1. Cr4 Ga1 S8 (space group F-43m): r2SCAN meta-GGA net magnetic moment 0.85 μB/atom
2. Ni4 Pt3 Zn1 (space group Pmma): r2SCAN meta-GGA theoretical band gap 0.00 eV
3. Mg1 Pd2 V1 (space group P4/mmm): r2SCAN meta-GGA permittivity at 633 nm (ε1) -10, permittivity at 633 nm (ε2) 21
4. Tl3Ca2US6 (space group C2/m): r²SCAN+rVV10 nearest neighbours (U–S) 2.62 Å, nearest neighbours (Ca–S) 2.82 Å, nearest neighbours (Tl–S) 3.15 Å
5. Al2 Pt1 Rh1 Ti2 (space group P-6m2): r2SCAN meta-GGA field gradient Vzz (Ti) -1.87 ×10²¹ V/m², field gradient's asymmetry (Ti) 0.00, quadrupole coupling size (Ti) 11.2 MHz, highest NQR line (Ti) 2.40 MHz, field gradient Vzz (Rh) 8.42 ×10²¹ V/m², field gradient's asymmetry (Rh) 0.03
6. Ni2F5 (space group C2/m): HSE06 hybrid DFT theoretical least direct gap 2.22 eV
7. Cr4 Ga1 W1 (space group F-43m): r2SCAN meta-GGA plasma frequency 4.65 eV, rms Fermi velocity 4.40 ×10⁵ m/s, resistivity times mean free path 10.2 ×10⁻¹⁶ Ω m²
8. Co8 Hf1 Zr3 (space group R3m): r2SCAN meta-GGA sizes of spin moments (with spin-orbit coupling, Hf) 0.29 μB, sizes of spin moments (with spin-orbit coupling, Zr) 0.34 μB, sizes of spin moments (with spin-orbit coupling, Co) 1.37 μB, net spin moment (with spin-orbit coupling) 8.04 μB per formula unit